First-principles data

cubic CdRhLi2 in F-43m, no. 216
functional: DFT (r2SCAN)
volumetric mass density: 6.22 g/cm3
cohesive energy: 2.62 eV/atom
density of states at the Fermi energy: 0.24 per eV per atom

hexagonal Al2BeC2 in P6_3mc, no. 186
functional: DFT-PBE
volumetric mass density: 2.83 g/cm3
decomposition energy (negative if stable): 31 meV/atom
cohesive energy: 5.37 eV/atom

TbFeSi2 in Cmcm, no spin
functional: DFT-PBE
volumetric mass density: 6.76 g/cm3
density of states at the Fermi energy: 0.97 per eV per atom

ScZr2P3 in P-3m1
functional: DFT (r2SCAN)
volumetric mass density: 4.77 g/cm3
decomposition energy (negative if stable): 3 meV/atom
cohesive energy: 5.86 eV/atom
density of states at the Fermi energy: 0.32 per eV per atom

orthorhombic MoVZr in Imma, no. 74
functional: DFT-PBE
volumetric mass density: 7.55 g/cm3
decomposition energy (negative if stable): -41 meV/atom
cohesive energy: 6.08 eV/atom
density of states at the Fermi energy: 1.20 per eV per atom

cubic rubidium cadmium chloride
functional: DFT (r2SCAN)
volumetric mass density: 3.57 g/cm3
decomposition energy (negative if stable): 18 meV/atom
cohesive energy: 2.89 eV/atom

tetragonal Be2SrF6 in I4/mcm, no. 140
functional: DFT-PBE
volumetric mass density: 3.17 g/cm3
decomposition energy (negative if stable): 56 meV/atom
cohesive energy: 5.22 eV/atom

CePd2As2 in I4/mmm
functional: DFT (r2SCAN)
volumetric mass density: 8.67 g/cm3
decomposition energy (negative if stable): 25 meV/atom
cohesive energy: 4.52 eV/atom
density of states at the Fermi energy: 0.37 per eV per atom